DFT results

When CaSc2Co9 (R-3m, rhombohedral) is calculated with r²SCAN, the Sc quadrupolar coupling constant CQ (absolute value) is 4.63 MHz and the Sc NQR frequency ν_NQR (highest line) is 0.992 MHz.

We ran r²SCAN on TiFe14Ga (Cmmm, orthorhombic) and found that its Ga quadrupolar coupling constant CQ (absolute value) is 7.12 MHz and its Ga NQR frequency ν_NQR (highest line) is 3.84 MHz.

When MgRh2CuB (P4/mmm, tetragonal) is calculated with r²SCAN, the B quadrupolar coupling constant CQ (absolute value) is 0.612 MHz and the B NQR frequency ν_NQR (highest line) is 0.306 MHz.

We ran r²SCAN on Sc5As2S (Pnma, orthorhombic) and found that its S quadrupolar coupling constant CQ (absolute value) is 4.22 MHz and its S NQR frequency ν_NQR (highest line) is 2.20 MHz.

We ran r²SCAN on Ba2Au2In (C2/c, monoclinic) and found that its In quadrupolar coupling constant CQ (absolute value) is 78.4 MHz and its In NQR frequency ν_NQR (highest line) is 13.1 MHz.

We ran r2SCAN+rVV10 on C3H4F3NO (P2_1/c, monoclinic) and found that its N quadrupolar coupling constant CQ (absolute value) is 3.40 MHz and its N NQR frequency ν_NQR (highest line) is 3.04 MHz.

We ran r2SCAN+rVV10 on SrLa6OsI12 (R-3, rhombohedral) and found that its La quadrupolar coupling constant CQ (absolute value) is 19.9 MHz and its La NQR frequency ν_NQR (highest line) is 4.12 MHz.

When CaMg2PtAl3Ge2 (Amm2) is calculated with r²SCAN, the Mg quadrupolar coupling constant CQ (absolute value) is 4.58 MHz, the Mg NQR frequency ν_NQR (highest line) is 1.37 MHz, the electric field gradient (EFG) Vzz at germanium nuclei is 5.70 ×10²¹ V/m², the Ge quadrupolar asymmetry parameter ηQ is 0.72, the Ge quadrupolar coupling constant CQ (absolute value) is 27.0 MHz and the Ge NQR frequency ν_NQR (highest line) is 4.31 MHz.

We ran r²SCAN on ZrNi4As2 (P4_2/mnm, tetragonal) and found that its Ni quadrupolar coupling constant CQ (absolute value) is 6.76 MHz, its Ni NQR frequency ν_NQR (highest line) is 3.78 MHz, its electric field gradient (EFG) Vzz at arsenic nuclei is 3.85 ×10²¹ V/m², its As quadrupolar asymmetry parameter ηQ is 0.41, its As quadrupolar coupling constant CQ (absolute value) is 29.0 MHz and its As NQR frequency ν_NQR (highest line) is 14.9 MHz.

When La2PdZn (P2_1/m, monoclinic) is calculated with r²SCAN, the Zn quadrupolar coupling constant CQ (absolute value) is 12.5 MHz and the Zn NQR frequency ν_NQR (highest line) is 3.69 MHz.

When SrCa2YPd (P4/mmm) is calculated with r²SCAN, the Ca quadrupolar coupling constant CQ (absolute value) is 4.72 MHz, the Ca NQR frequency ν_NQR (highest line) is 1.01 MHz, the electric field gradient (EFG) Vzz at yttrium nuclei is -8.67 ×10²¹ V/m², the Y quadrupolar asymmetry parameter ηQ is 0.00, the electric field gradient (EFG) Vzz at palladium nuclei is 13.5 ×10²¹ V/m² and the Pd quadrupolar asymmetry parameter ηQ is 0.00.

We ran r2SCAN+U on TbNi(SO4)(OH)3 (Pnma, orthorhombic) and found that its S quadrupolar coupling constant CQ (absolute value) is 1.72 MHz and its S NQR frequency ν_NQR (highest line) is 0.878 MHz.

We ran r²SCAN on NbNi7As2 (I4/mmm, tetragonal) and found that its As quadrupolar coupling constant CQ (absolute value) is 21.0 MHz and its As NQR frequency ν_NQR (highest line) is 10.5 MHz.

When GaVF4 (C2/c, monoclinic) is calculated with r2SCAN+U, the V quadrupolar coupling constant CQ (absolute value) is 10.1 MHz and the V NQR frequency ν_NQR (highest line) is 2.15 MHz.

When GeV2O6 (P-1, triclinic) is calculated with r2SCAN+U, the V quadrupolar coupling constant CQ (absolute value) is 4.59 MHz and the V NQR frequency ν_NQR (highest line) is 0.976 MHz.

We ran r²SCAN on LaCuZnP2 (P3m1, trigonal) and found that its Cu quadrupolar coupling constant CQ (absolute value) is 12.7 MHz, its Cu NQR frequency ν_NQR (highest line) is 6.34 MHz, its electric field gradient (EFG) Vzz at zinc nuclei is -0.75 ×10²¹ V/m², its Zn quadrupolar asymmetry parameter ηQ is 0.00, its Zn quadrupolar coupling constant CQ (absolute value) is 2.22 MHz and its Zn NQR frequency ν_NQR (highest line) is 0.666 MHz.